Calculated properties

formula	symmetry	system	measured	method	remark	result
lanthanum disulfide	Pnma, #62	(100) slab, 4.0 Å thick film	-	HSE06	-	ionisation energy 6.70 eV
Mg₆La₂Ge₃	P6̄2m, #189	-	-	PET-OMAD-S (machine-learned potential)	-	elastic stiffness coefficient c44 32.18 GPa; Poisson's ratio (Hill) 0.269; longitudinal wave speed cL in a polycrystal 4.590 km/s; polycrystalline shear wave velocity 2.579 km/s; Debye temperature from elastic wave velocities 300.6 K
CrCl2I	Cmcm	-	CrCl2I (phase not stated): formation enthalpy = -1.08 eV/atom (298 K)	optPBE-vdW	not the ground state	formation energy from the elements -1.12 eV per atom
Y₂Co₁₂P₇	P6̄, #174	Sc at the Y position (15-fold site), 1-in-4 replacement	-	r2SCAN	-	substitutional energy -0.08 eV
SrTiO3	R-3c	neutral Ti vacancy, 40-atom cell	-	r2SCAN+SOC	doubtful: the moment doesn't fit the electron count, so bands are partly filled on this k-mesh	net spin magnetization integrated over the cell 3.342 μ_B; maximum spin magnetic moment on a single atom 0.405 μ_B; maximum absolute m_orb over all atomic sites 0.003 μ_B
CeAl₂Ge₂	P3̄m1, #164	-	-	OFR2	-	magnetization M 0.21 Bohr magnetons per atom
TaSn₂SSe₅	Cm, #8	2D sheet, 2-layer-thick film	-	r2SCAN+D3(BJ)-ATM	-	cleavage energy 0.26 J/m²
Ti₂Ta₅Nb	I4/mmm, #139	neutral Ta-on-Ti antisite defect, 32-site supercell	-	r2SCAN	-	electronic DOS in a window of about ±0.4 eV centered on the Fermi energy 1.415 states/eV per atom
kyanite (Al₂SiO₅)	-	W at the Al position (site 1 of 4), 1-in-8 replacement	-	PBEsol	-	net spin magnetization integrated over the cell 3 μ_B; maximum spin magnetic moment on a single atom 1.546 μ_B
Ba6Mg2In	Fmmm	(100) surface, 9.1 Å film	-	PBEsol	-	vacuum work function 2.55 eV
In₈P₆AsSb	Pm, #6	neutral As self-interstitial, 32-atom supercell, referenced to the pure elements	-	PBEsol	doubtful	formation energy 2.44 eV
InAl₄As₄Sb	R3m, #160	(112̄0) slab, 6.2 Å thick film	-	r2SCAN	-	E_vac − E_CBM 4.81 eV